RPBE-D3//r²SCAN+rVV10 gives C₂H₂ on a Si(100)-(2×1) slab whose dimer atoms each carry one Cl (coverage 0.85 per nm², reacted: C2H2Cl (with Cl from the surface, on Si)) (remark: not checked against measurements; other products may be lower) an energy of reactive adsorption from the gas phase, negative for exothermic adsorption of -0.78 eV.